## ordered Mg0.25Cd0.5Zn0.25Se (space group R3m, rhombohedral)
GGA-PBEsol results
remark: doubtful
static dielectric constant: 10.0

## lutetium niobate (space group I4_1/amd, tetragonal), under 6 GPa
r²SCAN results
static dielectric constant: 13.7
experimental value: LuNbO4 (C2/c) at ambient pressure: static permittivity 17.4 (ceramic, microwave frequency (GHz))

## CdAlAsS (space group R3m, rhombohedral)
GGA-PBEsol results
remark: doubtful
static dielectric constant: 10.8

## In2Al3PAs4 (space group I-4m2), +1.2% shear strain between [001] and [100]
r²SCAN results
static dielectric constant: 11.7

## YCuOTe (space group P4/nmm, tetragonal)
GGA-PBEsol results
static dielectric constant: 18.8

## monoclinic Cu2SiS3 (space group Cc), +1.5% biaxial strain in the (001) plane
r²SCAN results
static dielectric constant: 9.8

## Sr4N2HCl (space group R-3m, rhombohedral)
r²SCAN+D3(BJ)-ATM results
static dielectric constant: 15.5

## YScIn2N4 (space group C2/m, monoclinic)
GGA-PBEsol results
static dielectric constant: 48.5

## Zn3PI3 (space group Pm)
r²SCAN+D4 results
static dielectric constant: 8.8

## NaAcTe2 (space group R-3m, rhombohedral)
r²SCAN results
static dielectric constant: 13.6

## SrN3Br (space group P2_1/m, monoclinic), keeping the SrN3Cl lattice
r²SCAN results
static dielectric constant: 7.4

## calcium hexafluorotitanate (space group Fm-3m, cubic), ε_[110] = -1%, uniaxial
r²SCAN results
static dielectric constant: 5.9